{"compound": "monoclinic hafnium zirconium tantalum sulfide HfZrTa₂S₈", "space_group": "#10", "system": "neutral vacant S site (next to 2 Hf and 1 Ta), 24-atom cell, from the pure elements", "method": "PET-MAD-S 1.6 (machine-learned potential)", "remark": "doubtful: it includes the strain energy of another functional's geometry", "E_form [eV]": 3.82}
{"compound": "monoclinic SiGe", "space_group": "#15", "experimental value": "Si0.5Ge0.5 (alloy, amorphous): optical gap 1.45 eV (film, hydrogenated a-Si,Ge:H, about 50 at.% Ge, glow discharge, Tauc plot)", "method": "HSE06@PBE", "calculated largest energy gap near the Fermi level [eV]": 1.095, "calculated gap between the highest occupied and lowest unoccupied levels [eV]": 1.095}
{"compound": "wurtzite ZnO", "space_group": "P63mc", "system": "(10-10) surface, 14.2 Å film", "method": "PET-OMAD-S (machine-learned potential)", "surface energy σ [J/m^2]": 0.99}
{"compound": "trigonal magnesium cadmium telluride MgCdTe₂", "space_group": "#156", "system": "Sb dopant on a Te site (site 4 of 6), 1 in 18", "method": "DFT (PBEsol)", "remark": "doubtful: the cells may be in different spin or electronic states, so their differences needn't come from the stated change", "calculated largest energy gap near the Fermi level [eV]": 0.956}